Computed values

According to PBEsol ΔSCF on r²SCAN+rVV10 geometries, a Cl atom (bonded to Ta; accepting an H bond from N; one of 4 alike) of intact adsorbed TaCl5 on β-Si3N4(0001) with 6.0 NH2 and 6.0 NH per nm² (coverage 0.67 per nm²) (remark: not checked against measurements; a bond of the surface opens) has a ΔBE Cl 2p3/2 vs. gaseous TaCl$_5$ reference averaged over 5 Cl atoms bonded to Ta of -3.93 eV.
According to PBEsol ΔSCF on r²SCAN+rVV10 geometries, a Cl atom (in AlCl2; bonded to Al; one of 2 alike) of reacted AlMeCl2 (split into AlCl3 (with Cl from the slab, with no bond to the surface) and CH3 (on Si)) on Si(100)-(2×1), with one Cl on each dimer atom (coverage 0.85 per nm²) (remark: not checked against measurements; other products may be lower) has a core-level Cl 2p3/2 binding-energy shift (relative to Cl bonded to Al in gaseous AlMeCl2) of -0.99 eV.
According to PBEsol ΔSCF on r²SCAN+rVV10 geometries, a Cl atom (bonded to La of the surface; accepting 4 H bonds from O; one of 2 alike) of reacted SiH2Cl2 (split into SiH2 (on O) and 2 × Cl (on La)) on hydroxylated hexagonal La2O3(0001), with 10.0 OH per nm² (coverage 0.83 per nm²) (remark: not checked against measurements; one of several forms of this termination; the surface is metastable, as it has a lower form; other products may be lower; a little less sure, as it converged slowly) has an E$_B$(Cl 2p3/2) − E$_B$(Cl 2p3/2, Cl bonded to Si in SiH$_2$Cl$_2$ gas) of -4.53 eV.
At the HSE06 ΔSCF on r²SCAN+rVV10 geometries level, a Cl atom (in Cl3Si; bonded to Si, and to Hf of the surface; Cl-Si 2.15 Å, Cl-surface Hf 2.93 Å) of the adsorbed product of the step SiCl3* → SiCl2* + Cl* (earlier: Si2Cl6 dissociates at its bond to SiCl3; SiCl3 = trichlorosilyl) on bare ($\bar{1}$11) surface of monoclinic HfO$_2$ (adsorbed at a surface density of 0.76 × 10¹⁴ per cm²) (remark: not checked against measurements; the product may have lower forms) shows an E$_B$(Cl 2p3/2) − E$_B$(Cl 2p3/2, Cl bonded to Si in Si$_2$Cl$_6$ gas) of -2.24 eV.